compound & symmetry & case & method & result & experimental value \\
\hline
CaC2 & P-1 & started as P-1 (form 1) & PBEsol & theoretical density 2.292 g cm⁻³; mean nearest-neighbour distance 1.691 Å; unit-cell edge length a 3.825 Å; lattice parameter b 3.848 Å; length of lattice vector c 4.001 Å; shortest Ca–X distance (X any atom) 2.550 Å & CaC2 (I4/mmm): density = 2.22 g/cm³ (specific gravity) \\
Zr$_{3}$CN$_{2}$ & P-6m2 & - & LAK & N(E) within ~0.4 eV of E$_{F}$ 0.248 states/eV per atom & - \\
tetragonal scheelite bismuth vanadate & - & -3% uniaxial strain along [001] & PET-OMAD-S (machine-learned potential) & elastic strain energy 4.559 meV per atom; applied uniaxial stress (σ > 0 for tension) -3.859 GPa & - \\
Ti-Mn-Ir-Ru compound TiMnIrRu & P4$_{2}$/mmc & - & PET-OMat-S (machine-learned potential) & ΔH$_{f}$ -0.50 eV atom⁻¹ & - \\
Ba$_{3}$Sr$_{3}$Ir$_{3}$Al$_{2}$Ga & Cm & +0.8% uniaxial strain along [010] & r2SCAN & V/N 35.2 Å3/atom & - \\
CoAu4Cu5 & P3m1 & - & SOGGA & N(E) within ~0.2 eV of E$_{F}$ 0.478 states/eV per atom; DOS spin polarization near E$_{F}$ -35.18 %; largest atomic spin magnetic moment 1.754 μB & - \\
Pb$_{3}$HgSe$_{2}$Te$_{2}$ & Amm2 & - & HSE06 & ΔH$_{f}$ -0.42 eV atom⁻¹ & - \\
SnHg$_{3}$S$_{4}$ (tin mercury sulfide) & P-43m & - & PBEsol & G$_{Hill}$ 3.32 GPa; Young's modulus (Voigt–Reuss–Hill average) 9.75 GPa; elastic constant C$_{11}$ 61.49 GPa; elastic constant C$_{12}$ 49.21 GPa; elastic constant C$_{44}$ 2.14 GPa & - \\